Ge3O4 (P42/mbc), C on O's site, site 8h at 0.1 0.62 0; r²SCAN with HSE06 band edges (remark: further charges may be stable); no. of unpaired electrons for defect charge 0: 0.00; no. of unpaired electrons for defect charge -1: 1; no. of unpaired electrons for defect charge -2: 0.00